First-principles data

crystal; symmetry; system; theory; remark; result
SrMg2Hg6; #71; under biaxial strain of +2.4% in the (001) plane; optB88-vdW; -; near-Fermi-level density of states (DOS, window half-width ≈ 0.2 eV) 0.329 states/eV per atom
Ru2As3N; #6; -; MVS; -; near-Fermi-level density of states (DOS, window half-width ≈ 0.2 eV) 0.125 states/eV per atom
Ba2UCuS6; #225; -; PBEsol; -; "near-Fermi-level density of states (DOS, window half-width ≈ 0.2 eV) 0.783 states/eV per atom; G_VRH 9.89 GPa; Hill Young's modulus E_H 28.33 GPa; second-order elastic constant C11 72.71 GPa; second-order elastic constant C12 66.80 GPa; second-order elastic constant C44 20.85 GPa"
FeCo3Pd3; #44; pressure: 4 GPa; v2-sregTM; -; "near-Fermi-level density of states (DOS, window half-width ≈ 0.2 eV) 0.671 states/eV per atom; spin polarization near the Fermi level -63.21 %; maximum atom-resolved spin moment 2.877 μ_B"
Mo3NbAl2N2; #156; -; PBEsol; -; near-Fermi-level density of states (DOS, window half-width ≈ 0.2 eV) 0.806 states/eV per atom
AlFeNi2C; #123; -; r2SCAN; -; "near-Fermi-level density of states (DOS, window half-width ≈ 0.2 eV) 0.397 states/eV per atom; spin polarization near the Fermi level 20.11 %; maximum atom-resolved spin moment 1.985 μ_B"
CuAl2-type Ta2Ni; #140; -; SOGGA; -; near-Fermi-level density of states (DOS, window half-width ≈ 0.2 eV) 0.970 states/eV per atom
Mn2Pd3Au3; #47; -; SOGGA11; -; "near-Fermi-level density of states (DOS, window half-width ≈ 0.2 eV) 0.225 states/eV per atom; spin polarization near the Fermi level 58.25 %; maximum atom-resolved spin moment 4.074 μ_B"
ScVIr6; #123; -; HSE06; -; near-Fermi-level density of states (DOS, window half-width ≈ 0.2 eV) 0.505 states/eV per atom
HfPt2Al; #225; -; PBEsol; -; "near-Fermi-level density of states (DOS, window half-width ≈ 0.2 eV) 0.526 states/eV per atom; ⟨v_F⟩ 6.473 10⁵ m/s"
FeIr3; P63/mmc; on the lattice of MoIr3; PBEsol; doubtful; near-Fermi-level density of states (DOS, window half-width ≈ 0.2 eV) 1.223 states/eV per atom
Hf2RuIr; #225; -; TASK; -; "near-Fermi-level density of states (DOS, window half-width ≈ 0.2 eV) 0.820 states/eV per atom; ⟨v_F⟩ 4.348 10⁵ m/s"
AgCu4NiSn2; #25; under uniaxial strain of -2% in the [010] direction; PBEsol; -; "near-Fermi-level density of states (DOS, window half-width ≈ 0.2 eV) 0.340 states/eV per atom; strain energy per atom 2.260 meV per atom; axial stress under uniaxial loading (tensile positive) -2.656 GPa"
Ir7Sb; #225; lattice fixed to that of Pt7Sb; LDA (VWN); -; near-Fermi-level density of states (DOS, window half-width ≈ 0.2 eV) 0.852 states/eV per atom
HfTa4N4; #87; -; OFR2; -; near-Fermi-level density of states (DOS, window half-width ≈ 0.2 eV) 0.414 states/eV per atom
Zr3Ga2; #127; -; v2-sregTM; -; near-Fermi-level density of states (DOS, window half-width ≈ 0.2 eV) 1.113 states/eV per atom